{"compound": "Ga₂NAs", "space_group": "R3m, No. 160", "method": "PBEsol", "density of electronic states g(E) within roughly 0.2 eV on either side of the Fermi level [states/eV per atom]": 0.127}
{"compound": "FeNbSe₄", "space_group": "P6̄m2, No. 187", "method": "rev-vdW-DF2", "density of electronic states g(E) within roughly 0.2 eV on either side of the Fermi level [states/eV per atom]": 0.722, "spin polarization near EF [%]": -15.45, "maximum site-projected spin moment [Bohr magnetons]": 1.631}